DFT results

Br3 F3 In2 Rb2 (R3m)
functional: LDA
m$_{e}$*: 0.63 m_0

Hf1 Se6 Ti1 Zr1 (Cm)
functional: PBE+D3(BJ)
formation enthalpy: -1.25 eV/atom

RbAu4In2 (I4/mcm), (101) surface, 12.1 Å film
functional: r2SCAN+SOC
work function φ: 3.19 eV

(100) ordered Sc$_{0.8}$Al$_{0.2}$N surface (C2/m), 4.5 Å thick film
functional: GGA-PBE
γ$_{surf}$: 3.34 J m⁻²

In2SeS (Cm), sheet, 2 layers
functional: PBE+D3(BJ)
remark: doubtful
VBM depth below vacuum: 5.78 eV

Pt3 Se4 Te2 (P3m1)
functional: PBE+D3(BJ)
formation enthalpy: -0.37 eV/atom

(11-20) ordered CaSe$_{0.5}$Te$_{0.5}$ surface (R3m), 7.1 Å thick film
functional: r²SCAN
computed minimum vertical band gap: 2.728 eV

beta-Ga$_{2}$O$_{3}$ (C2/m), neutral Ga vacancy (VGa) (4-fold site), 30 atoms/cell
functional: GGA-PBEsol
mean outward relaxation of the nearest neighbours around the defect: 0.055 Å
largest displacement of a host atom: 0.143 Å